Simulation summary

MEAM (force field) predicts that L12 TiCo3 [Pm-3m] (remark: without LO-TO splitting) has an ω_max(Γ) of 278 1/cm.
DFT-PBEsol predicts that Lu3HfPd4 [Cm] (+1.6% uniaxial strain along [001]) (remark: without LO-TO splitting) has an ω_max(Γ) of 165 1/cm.
PET-OMAD-S (machine-learned potential) predicts that the scandium boride Sc3B4 [Immm] (remark: without LO-TO splitting) has an ω_max(Γ) of 758 1/cm.
DFT-PBEsol predicts that Ag2TeI4 [I4/m] (remark: without LO-TO splitting) has an ω_max(Γ) of 145 1/cm.
r2SCAN+D4 predicts that AgBr2Cl4Fr2Sb [I4/mmm] (remark: without LO-TO splitting) has an ω_max(Γ) of 247 1/cm.
DFT-r2SCAN predicts that the V-Au compound VAu [P4/nmm] (at 8 GPa) (remark: without LO-TO splitting) has an ω_max(Γ) of 304 1/cm.
rVV10 gives the titanium niobium sulfide TiNb3S8 [C2/m] (remark: without LO-TO splitting) an ω_max(Γ) of 375 1/cm.
DFT-PBEsol gives the Pd-Au-Cu compound Pd2AuCu3 [P4/mmm] (remark: without LO-TO splitting) an ω_max(Γ) of 221 1/cm.
DFT-HSE06 predicts that the lanthanum copper silicide LaCuSi [P63/mmc] (remark: without LO-TO splitting) has an ω_max(Γ) of 275 1/cm.
DFT-PBEsol gives Sr2AuO4 [I4/mmm] (on the lattice of Sr2CuO4) (remark: without LO-TO splitting) an ω_max(Γ) of 925 1/cm.
MACE-MPA-0 (machine-learned potential) gives the strontium scandium tantalum oxide Sr2ScTaO6 [P4/mmm] (in the Ba2ScTaO6 lattice) (remark: without LO-TO splitting) an ω_max(Γ) of 753 1/cm.
DFT-r2SCAN predicts that the silver indium gallium telluride Ag2InGaTe4 [I-4] (at 8 GPa) (remark: without LO-TO splitting) has an ω_max(Γ) of 238 1/cm.